Computed values

TaNb2VC4 (#25) was studied in PET-OMat-S (machine-learned potential), where its formation energy equals -0.5 eV/atom.
Within WC, LaRbKAsSe4 (#10) (remark: doubtful: it includes the strain energy of another functional's geometry) is found to have a formation energy of -1.1 eV/atom.